| Formula | Symmetry | Case | Theory | Remark | Result | observed |
|---|---|---|---|---|---|---|
| gaseous Al(vinyl)Cl | - | name: chloro(vinyl)aluminium | ωB97M-V//ωB97X-D3(BJ) | not checked against measurements | ionization energy without geometry relaxation 7.73 eV; adiabatic IE 6.85 eV; VEA 1.22 eV; adiabatic electron affinity E_ea 1.75 eV; anion vertical electron detachment energy (VEDE) 2.11 eV | - |
| beta-N₄Si₃ | - | rhodium replacing silicon, total magnetic moment 3 μB for q = -2 and 2 μB for q = -3, metastable configuration at q = -3 | DD-r2SCAN | one charge is never the lowest (negative U); such values missed their lab check | E_rel (q = -2, from the q = -3 geometry) 0.79 eV; S_HR in charge state -2, from the geometry of charge state -3 25; effective phonon energy ħΩ in charge state -2, along the -2/-3 configuration coordinate 25 meV; E_rel (q = -3, from the q = -2 geometry) 0.70 eV; S_HR in charge state -3, from the geometry of charge state -2 23; effective phonon energy ħΩ in charge state -3, along the -2/-3 configuration coordinate 23 meV | - |
| pristine W(110) | - | reaction MoCl5 → MoCl4* + Cl* at a full inhibitor layer of aniline (bound by aniline → C6H6N* + ½ H2; 2.0 per nm²), supercell area of 1.48 nm² | rev-vdW-DF2//r2SCAN+rVV10 | not checked against measurements; an unconfirmed saddle; its electronic state is in doubt; other bonds change too | E_TS relative to the separated reactants -4.47 eV; E_TS(inhibited) − E_TS(uninhibited), each at its best site 1.67 eV | - |
| regular Ga–O bond near the interface between amorphous InGaZnO₄ and amorphous Al₂O₃ on top of it | - | 1.1 Å into the amorphous InGaZnO4 from interface 2, total charge 0, reaction: Ga-O + H2 → Ga-H + H-O | RPBE + transition-state theory with a kT/h prefactor | one path at one site in one model; may include a change elsewhere in the stack; the bonds that change differ from those named; not checked against measurements | common logarithm of the forward rate coefficient in s⁻¹, with zero-point correction, at 125 °C 5.0; common logarithm of the forward rate coefficient in s⁻¹, with zero-point correction, at 400 °C 8.5 | - |
| B–Bi pair (neutral atoms, isolated) | - | lowest state found, E(AB) − E(A) − E(B) | scalar-relativistic MP2 | not checked against measurements | pair potential V(r) at r = 0.7 Å 240.7 eV | - |
| dissociative electron ionisation of isolated SnH₂(AsH₃) (products: SnH₂, AsH₃⁺, 2 e⁻) | - | - | CCSD(T)//ωB97X-D3(BJ) | not checked against measurements | thermochemical onset at 0 K 10.16 eV | - |
| amorphous InGaZnO₄ cooled from the melt at 3 K/ps | - | O atom (neighbours Ga at 1.81 Å (which has 4 O), Zn at 1.98 Å (4 O), In at 2.10 Å (5 O); 3.25 Å from the defect) at an O vacancy (charge +1; the missing O was bonded to 2 In and 1 Ga; nearest metals Ga at 1.7 Å, In at 1.9 Å, In at 2.4 Å, Zn at 3.2 Å and Zn at 3.3 Å) | DFT (r2SCAN) | a learned potential made the glass; this form is never the stable one in HSE06 | l = 0 component of the spin population in the atom's PAW augmentation sphere 0.005 electrons; spin-up minus spin-down p occupancy of the atom's PAW sphere 0.060 electrons | - |
| an O vacancy in amorphous In-Ga-Zn oxide (In:Ga:Zn = 3:2:1) | - | 174-atom sample no. 1 | HSE06 (relaxed in HSE06) | a learned potential made the glass; not checked against measurements; the RPA puts such levels lower in energy | thermodynamic (+2/0) level measured downwards from the conduction band minimum, with the site optimized separately for each charge state -0.10 eV | - |
| gas-phase dissociative electron attachment e⁻ + HiPr-fmd → CH3CHNCHNHCH(CH3)2⁻ + CH3 | - | parent molecule: N,N'-diisopropylformamidine | PBE0-D3(BJ)//ωB97X-D3(BJ) | not checked against measurements | thermochemical onset at 0 K 3.19 eV | - |
| gaseous Mo(SiMe3)F5 | - | name: pentafluoro(trimethylsilyl)molybdenum | binary-encounter-Bethe (BEB) theory on Hartree-Fock orbitals with an ωB97M-V threshold | not checked against measurements; Hartree-Fock's electronic state may differ from DFT's | peak electron-impact total ionization cross section (TICS) 18.5 Å²; incident electron energy at maximum ionization cross section 96 eV | - |
| germanium (space group Fd-3m) substitutionally doped with tin to 8.1×10²⁰ atoms/cm³ (1.85 atomic percent) | - | neutral dopants in a periodic supercell, undoped r2SCAN lattice parameters, without SOC, CBM taken at L | LAK on r2SCAN geometries | the same calculation in HSE06 missed its lab check | calculated ΔE_g on doping (host-like band edges) -0.010 eV | - |
| wurtzite GaN containing 33.3 at.% indium relative to total cations | - | (0001) film, biaxial strain ε = +1%, one quasi-random cation arrangement in a Ga₃₂In₁₆N₄₈ cell | DFT (PBEsol) | not checked against measurements | static dielectric constant perpendicular to c at fixed strain 11.92; static dielectric constant along c at fixed strain 13.05 | - |
| Ge(100)-(2×1) with one OH and one H per dimer, all OH on the same side of the dimer row | - | reaction O-H* + WF6 → O-WF5* + HF (first ligand exchange), surface supercell of 1.28 nm² | transition-state theory on HSE06-D3(BJ)//r2SCAN+rVV10 | r2SCAN+rVV10 missed its lab check on barriers | log10 of the rate constant in s⁻¹ from the adsorbed state at 300 °C 6.9; log10 of the rate constant in s⁻¹ from the adsorbed state at 400 °C 7.8 | - |
| hexagonal Si | P6₃/mmc, hexagonal | (0001) lamella of four cubic-stacked layers, both faces combined, in a supercell with a 57 Å repeat | DFT (r2SCAN) | not checked against measurements; a shift away from the gap comes only from the repetition | calculated bandgap narrowing -0.025 eV; valence band maximum relative to that of the perfect crystal -0.022 eV; CBM shift relative to the perfect crystal 0.003 eV | - |
| gas-phase reaction AlMe2(OH) → AlMe2 + OH | - | - | ωB97M(2)//PBE0-D3(BJ) | not checked against measurements | BDE at 298 K 550.2 kJ/mol | - |
| Sb in place of one Rh atom 0.2 Å below the Al/Rh-terminated RhAl(110) surface | - | Sb relaxes off the site | RPBE on rescaled rev-vdW-DF2 geometries | the same calculation in rev-vdW-DF2 missed its lab check on pure metals | E_subst for Sb replacing Rh, with μ(Sb) = E(SbH₃, gas) − (3/2)E(H₂, gas) and μ(Rh) = E(solid Rh) per atom 0.15 eV; segregation energy E_seg with respect to the same type of site at a depth of 4.3 Å (negative if this site is favoured) -3.74 eV | - |
| solid Zn(C8H14NO2)2 (C8H14NO2 has SMILES CCCN=C(C)C=C([O-])OC) | - | P1̄ molecular crystal with 2 formula units in the primitive unit cell | rev-vdW-DF2 | - | mean distance between bonded zinc and oxygen atoms 2.015 angstrom; mean distance between bonded zinc and nitrogen atoms 1.976 angstrom; shortest C···H contact between neighbouring molecules 2.65 angstrom; shortest nonbonded H...H distance between molecules 2.15 angstrom; shortest O···H contact between neighbouring molecules 2.52 angstrom; shortest Zn···C contact between neighbouring molecules 4.13 angstrom | - |
| W/o-Hf₀.₅Zr₀.₅O₂/W stack in short circuit ((001)-oriented Pca2_1 film, (110)-oriented metal) | - | 8 cation planes thick, ordered alloy, bcc W strained to fit the film, single domain, polarization counted from cubic fluorite, with Si in place of all the outermost cations at its top interface, polarized toward the top interface | PBEsol on r2SCAN+rVV10 geometries | not checked against measurements | through-thickness electric field in the film (positive along P, negative against it) -1.5 MV/cm | - |
| bare NiSi (010) substrate (Pnma axes, b < a, c) | - | C atom (bonded to 3 C) of intact adsorbed Pt(MeCp)Me3, θ = 0.89 nm⁻² | r2SCAN+rVV10 | the thin slab distorts; the surface is metastable, as it has a lower form; partly dissociated, with a bond stretched by over 18%; at best metastable, as a reacted form is lower | length of the shortest carbon–carbon bond 1.38 angstrom; longest C–C bond length 1.49 angstrom; vertical distance above the highest heavy atom of the adsorbate-free surface 3.3 angstrom | - |
| α-Al₂O₃ | - | selenium replacing oxygen, total magnetization (μB): 1 for q = +1, 0 for q = 0 | HISS + one-dimensional multiphonon theory with HSE06 coupling | one charge is never the lowest (negative U); depends on where the coupling is taken; such values missed their lab check badly, and real capture can be far faster | direct multiphonon hole capture cross-section at 300 K, charge state 0 9.1e-20 cm² | - |
| Fe_Ga near the interface of an a-SiO₂ layer on a-InGaZnO₄ (model #2) | - | in the amorphous InGaZnO₄, 4.1 Å away from interface 1 | hybrid DFT (HSE06) | one site in one model; shallow levels aren't counted | equilibrium trap charge state with E_F at E_v of a-InGaZnO₄ 1 e; q at E_F = E_CBM of amorphous InGaZnO₄ 0.00 e | - |
| gaseous Se(SiH3)⁻ | - | singlet, anion of: (silyl)selenium | ωB97X-D3(BJ) | - | net Hirshfeld charge on the Se atom -0.68 e; q_Hirshfeld(SiH3) -0.33 e | - |
| beryllium-doped ZrO₂, monoclinic P21/c polymorph, 6.25% cation-site substitution, 3.12% of O sites vacant as compensation | - | σ = 0, single SQS configuration, Zr₃₀Be₂O₆₂ | HSE06 on r2SCAN+rVV10 geometries | not checked against measurements | calculated VBM–CBM gap (counting any defect levels) 5.24 eV | - |
| gas-phase reaction Sc(OEt)3 → Sc(OEt)2 + OEt | - | - | PBE0-D3(BJ) | not checked against measurements | BDE at 298 K 448.0 kJ/mol; entropy of reaction, ΔS_rxn (T = 298 K, P = 1 bar) 160 J/(mol K) | - |
| monoclinic Nb₂Te₃ | C2/m, monoclinic | r2SCAN-optimized geometry with lattice parameters b < c < a | HSE06 + Boltzmann transport with a constant relaxation time | the same calculation in r2SCAN missed its lab check on Hall coefficients for a constant mean free path; without dispersion, so weakly bound layers or chains may lie too far apart; the mean Hall coefficient's sign depends on the scattering that is assumed; so anisotropic that a polycrystal's value can lie far from the mean | ordinary R_H at 295 K (low-field limit, directional average, negative if electron-like) -15.3 ×10⁻¹⁰ m³/C | - |
| HCl adsorbed on α-cristobalite SiO2(101) with 4.9 F per nm² | - | coverage 0.61 per nm², intact | RPA@PBEsol//r2SCAN+rVV10 | not checked against measurements | adsorption energy (negative if bound) -0.15 eV | - |
| wurtzite GaN containing 33.3 at.% yttrium relative to total cations | - | (0001)-oriented film at -3% epitaxial strain, biaxial, one Ga₃₂Y₁₆N₄₈ special quasirandom structure, uniform switching through the hexagonal layered (h-BN-type) phase | r2SCAN+rVV10 | - | volume per cation site at the transition state 27.01 Å^3; saddle-point c/a ratio 1.743; calculated VBM–CBM gap (at the transition state) 1.69 eV | - |
| a free-standing (111) film of 5 cation layers cut from polar orthorhombic (Pca21) HfO2 | - | polar axis c, 1×2 cell, with 3 × (F⁻ added on the positive face and O replaced by F on the negative face) per 90 Å² cell | r2SCAN+rVV10 | not checked against measurements; includes the effect of the field from its faces' net charge | slab excess energy over the bulk crystal and isolated HF and H₂O at 0 K, divided by the combined area of both faces 0.923 J/m²; formation energy relative to bulk monoclinic P21/c and gas-phase HF and H₂O at 0 K 303.6 meV per cation; reaction energy per pair of surface charges added to the bare film, consuming HF and releasing H₂O (negative = favorable) -3.140 eV | - |
| wurtzite AlN | P6₃mc, hexagonal | vanadium replacing aluminum, under the most favourable growth conditions for the dopant, Δμ_V = -0.57 eV and Δμ_Al = -1.12 eV relative to the elemental phases | r2SCAN with HSE06 band edges | an unsure finite-size correction; not checked against measurements | defect formation energy ΔH_D,q (q = -3, E_F = E_V) 18.45 eV | - |
| near-interface V_O, amorphous HfO₂ on 1L WSe₂ | - | 4.2 Å deep in amorphous HfO₂ from interface 2, site coordinated to 3 Hf, E_F = 0 measured from the VBM of 1L WSe₂, molecular O₂ reference | HSE06+D3(BJ) | one site in one model; not checked against measurements | E_form(q = +1) 5.04 eV | - |
| monoclinic Ga₂O₃ | - | oxygen self-interstitial neighboring the oxygen self-interstitial, charge +2, on the O site with 3 Ga at 1.84 to 1.94 Å, atom: O with 2 O at 1.42 to 1.44 Å and 1 Ga at 2.15 Å, part of the defect | PBEsol ΔSCF on r2SCAN geometries | such values missed their lab check; less sure, as charge may have moved towards the hole | O 1s core-level binding energy shift relative to the average over O sites in the perfect crystal 5.28 eV | - |
| θ-CuGa₂ | - | - | DFT (r2SCAN) | - | cell parameter a 2.8161 angstrom; length of lattice vector c 5.7417 angstrom | a = 2.83, c = 5.84 Å (tetragonal, cell with 3 atoms) |